First-principles data

Q: What does r²SCAN give for Na3AcPu2S6 (C2/m)?
A: The field gradient Vzz (Ac) is 16.5 ×10²¹ V/m² and the field gradient's asymmetry (Ac) is 0.12.

Task: estimate the r2SCAN+rVV10 result for Na3Ce2AcS6 (C2/m).
Answer: field gradient Vzz (Ac) 14.3 ×10²¹ V/m² and field gradient's asymmetry (Ac) 0.12

Task: estimate the r²SCAN result for BaIr2GaB (I4mm).
Answer: field gradient Vzz (Ba) -17.1 ×10²¹ V/m², field gradient's asymmetry (Ba) 0.00, quadrupole coupling size (Ba) 97.5 MHz, highest NQR line (Ba) 48.8 MHz, field gradient Vzz (Ga) -3.99 ×10²¹ V/m² and field gradient's asymmetry (Ga) 0.00

Task: estimate the r²SCAN result for SrAg2GaF8 (P2/m).
Answer: field gradient Vzz (Ag) -9.45 ×10²¹ V/m², field gradient's asymmetry (Ag) 0.60, field gradient Vzz (Sr) 8.13 ×10²¹ V/m², field gradient's asymmetry (Sr) 0.62, quadrupole coupling size (Sr) 60.0 MHz and highest NQR line (Sr) 9.68 MHz

Q: What does r²SCAN give for CaScNi2P2 (P-3m1)?
A: The field gradient Vzz (P) is 0.22 ×10²¹ V/m² and the field gradient's asymmetry (P) is 0.00.

Q: What does r²SCAN give for TlBa2YO5 (Cmc21)?
A: The field gradient Vzz (Tl) is 18.6 ×10²¹ V/m², the field gradient's asymmetry (Tl) is 0.94, the field gradient Vzz (Y) is -7.64 ×10²¹ V/m² and the field gradient's asymmetry (Y) is 0.74.

Q: What does r²SCAN give for Sc3Zr3In (P6_3/m)?
A: The field gradient Vzz (Sc) is -2.28 ×10²¹ V/m², the field gradient's asymmetry (Sc) is 0.00, the quadrupole coupling size (Sc) is 12.1 MHz, the highest NQR line (Sc) is 2.60 MHz, the field gradient Vzz (Zr) is -3.41 ×10²¹ V/m² and the field gradient's asymmetry (Zr) is 0.11.

Task: estimate the r2SCAN+rVV10 result for Ba6Sb2NSe (P2_1/c).
Answer: field gradient Vzz (Sb) -3.55 ×10²¹ V/m², field gradient's asymmetry (Sb) 0.51, quadrupole coupling size (Sb) 46.6 MHz, highest NQR line (Sb) 13.4 MHz, field gradient Vzz (N) -1.28 ×10²¹ V/m² and field gradient's asymmetry (N) 0.59